At the r2SCAN+rVV10 level, the reaction O-H* + Ru(tmm)(CO)3 → O-Ru(CO)3(tmm·H)* (Ru(tmm)(CO)3 = tricarbonyl(trimethylenemethane)ruthenium) on hydroxylated m-HfO2(-111) (2.3 terminal OH/nm², 2.3 bridging OH/nm²) (1.31 nm² cell) (remark: includes a surface proton's move; the reference surface relaxed to a lower form; the surface rearranged as it relaxed) shows a length of the new H-C bond in the product of 1.09 Å and a length of the new Ru-O bond in the product of 2.10 Å.